Compound, Symmetry, Case, Functional, Work function Φ [eV]
In5Rh2, "C2/m, #12", (10-1) surface, r2SCAN+rVV10, 4.2